CdMg<sub>2</sub>S<sub>2</sub>Se (R3m, rhombohedral) was studied in GGA-PBEsol, where its elastic constant C13 equals 38.54 GPa, its elastic constant C33 equals 86.48 GPa, its elastic constant C44 equals 14.30 GPa, its Poisson's ratio (Hill average) equals 0.363, its longitudinal speed of sound in a polycrystal equals 4.706 km/s and its transverse speed of sound in a polycrystal equals 2.183 km/s.
Within GGA-PBEsol, Sr<sub>2</sub>AgO<sub>2</sub>I (R-3m, rhombohedral) is found to have an elastic constant C13 of 30.92 GPa, an elastic constant C33 of 83.57 GPa, an elastic constant C44 of 14.76 GPa, a Poisson's ratio (Hill average) of 0.336, a longitudinal speed of sound in a polycrystal of 3.832 km/s and a transverse speed of sound in a polycrystal of 1.905 km/s.
KN<sub>3</sub> (potassium azide) (R-3m, rhombohedral) was studied in GGA-PBEsol, where its elastic constant C13 equals 16.30 GPa, its elastic constant C33 equals 50.77 GPa, its elastic constant C44 equals 2.91 GPa, its Poisson's ratio (Hill average) equals 0.380, its longitudinal speed of sound in a polycrystal equals 3.829 km/s and its transverse speed of sound in a polycrystal equals 1.686 km/s.
WNi2Au (P4/mmm) was studied in GGA-PBEsol, where its elastic constant C13 equals 187.8 GPa, its elastic constant C33 equals 276.0 GPa, its elastic constant C44 equals 107.0 GPa, its Drude plasma energy (mean over directions) equals 5.852 eV, its Drude plasma energy (in the basal plane) equals 6.112 eV and its Drude plasma energy (along c) equals 5.296 eV.